{"compound": "ZrNbCN", "space_group": "Pmm2, No. 25", "system": "neutral vacant Zr site (Va(Zr)) (next to 4 C and 2 N), pure-element reservoirs, 32-atom supercell", "method": "HSE", "remark": "doubtful: it includes the strain energy of another functional's geometry", "formation energy E_f [eV]": 5.5}
{"compound": "Sr2Au(0 0 1) surface", "space_group": "Pnnm, No. 58", "system": "6.7 Å thick film", "method": "BLYP", "work function φ [eV]": 2.5}
{"compound": "Y2PtSi(0 1 0) surface", "space_group": "Amm2, No. 38", "system": "4.0 Å thick film", "method": "rev-vdW-DF2", "ionisation energy [eV]": 2.5}
{"compound": "Cs2CoS2F", "space_group": "P-3m1", "method": "PBEsol+DMFT", "largest persistent d-electron local moment in the paramagnet [Bohr magnetons]": 0.000, "maximum equal-time d-shell moment [Bohr magnetons]": 1.320}
{"compound": "Ag3AuGeSb3", "space_group": "P4/mmm, No. 123", "method": "PET-OMat-S (machine-learned potential)", "remark": "doubtful: the cell and its end members may not have kept one structure", "alloy formation enthalpy from the Pm-3m parent compounds Au4GeSb3 and Ag4GeSb3 [meV atom⁻¹]": 5.554}
{"compound": "MgY2F8(0 0 1) surface", "space_group": "C2/m, No. 12", "system": "4.3 Å thick film", "method": "WC", "remark": "doubtful: it includes the strain energy of another functional's geometry", "surface energy γ [J/m²]": 0.4}
{"compound": "InGa4As2Sb3", "space_group": "R3m", "method": "r²SCAN", "lattice parameter a [angstrom]": 4.271, "unit-cell parameter c [angstrom]": 52.30, "mass density [g/cm^3]": 5.478, "avg. NN distance rNN [angstrom]": 2.562, "shortest interatomic contact [angstrom]": 2.458}
{"compound": "Pb3Sn3S2Se4", "space_group": "P-3m1, No. 164", "method": "PET-OMAD-S (machine-learned potential)", "B0 [GPa]": 52}
{"compound": "RuO2(0 0 1) surface", "space_group": "C2/m, No. 12", "system": "10.8 Å thick film", "method": "HSE", "electronic density of states near the Fermi level (within about 0.2 eV) [states/eV per atom]": 0.291}
{"compound": "HfNbIn", "space_group": "I4mm, No. 107", "system": "neutral Nb antisite on the In site (Nb(In)), pure-element reservoirs, 27-atom supercell", "method": "HSE", "remark": "doubtful: it includes the strain energy of another functional's geometry", "formation energy E_f [eV]": -0.1}
{"compound": "MgLa2Y", "space_group": "I-4m2, No. 119", "system": "neutral vacant La site (Va(La)) (site 1 of 2), 36 atoms per supercell", "method": "HSE", "electronic density of states near the Fermi level (within about 0.4 eV) [states/eV per atom]": 1.199}
{"compound": "Pd4CuSn(0 1 0) surface", "space_group": "C2/m, No. 12", "system": "8.6 Å thick film", "method": "GGA-PBEsol", "surface energy γ [J/m²]": 1.7}